DFT results

Zr2Co12Si7 in P-6, Sb_Si defect (site 1 of 3), 1 in every 14 substituted / PBEsol / theoretical HOMO-LUMO gap 0.000 eV
β-KP2SbSe6 in P21, Ca substituting for K, 1 in 4 / PET-OMat-S (machine-learned potential) / substitutional energy -1.10 eV
Ni4Cu2Ag2InSn3 in Imm2 / MACE-MPA-0 (machine-learned potential) / highest zone-center phonon frequency of the computed cell 232.9 cm-1 / alloy formation enthalpy from the Amm2 parent compounds Ni2CuAgIn2 and Ni2CuAgSn2 -5.494 meV/atom
chalcopyrite ZnSnAs2, Mo_Sn defect, 1 in every 8 substituted / PBEsol / substitutional energy 2.06 eV
MgYAu2 in P63/mmc, In_Mg defect, 1 in every 8 substituted / r²SCAN / substitutional energy 0.11 eV
Hf2Pt3Ni3 in Pmmm / r²SCAN (remark: doubtful: the average over energy may be far from the value at the Fermi level itself, and can even change the other way) / density of states N(E) averaged over approximately E_F ± 0.4 eV 0.216 states/eV per atom
BaIr2Sn2 in Fddd / PET-OMAD-S (machine-learned potential) / volume 24.4 Å^3/atom
CaMnSb2 in P4/nmm, neutral Mn_Sb defect (4-fold site), supercell size: 32 atoms / r²SCAN (remark: not the ground state; doubtful) / density of states N(E) averaged over approximately E_F ± 0.4 eV 0.367 states/eV per atom / net spin magnetisation per cell 39.76 μB
CaMg3O4 in Cmmm, Bi_Ca defect, 1 in every 6 substituted / WC / theoretical widest gap in the density of states around E_F 2.917 eV / theoretical HOMO-LUMO gap 0.257 eV
Sr3Ni4Cu4 in I-42m, Cd_Cu defect, 1 in every 12 substituted / HISS / density of states N(E) averaged over approximately E_F ± 0.4 eV 0.184 states/eV per atom
Ti2NbIn in Fm-3m, Zr_Ti defect, 1 in every 16 substituted / rMS-RPBEl (remark: doubtful: it includes the strain energy of another functional's geometry) / substitutional energy 0.23 eV
VMnGaC in P-3m1, Ti_Mn defect, 1 in every 8 substituted / PBEsol / density of states N(E) averaged over approximately E_F ± 0.4 eV 0.621 states/eV per atom / spin polarization around the Fermi energy 3.09 % / net spin magnetisation per cell 13.96 μB / maximum spin magnetic moment on a single atom 1.930 μB
La2Pd3CuAl4 in P-4m2, neutral Cu_Pd defect (5-fold site), supercell size: 30 atoms / PBEsol / density of states N(E) averaged over approximately E_F ± 0.4 eV 0.715 states/eV per atom
ordered ZnS0.75Te0.25 in Cm, As_S defect (site 5 of 6), 1 in every 12 substituted / HSE06 (remark: doubtful: it includes the strain energy of another functional's geometry) / substitutional energy 2.21 eV
AgF(10-10) in P63/mmc, slab thickness = 5.3 Å / r²SCAN+SOC (remark: doubtful: this method may have relaxed the cell to another structure than the given one) / E_surf 0.41 J/m2
InGeS3 in C2/m, 2D form, 2-layer / HSE06+D3(BJ) / VBM depth below vacuum 6.10 eV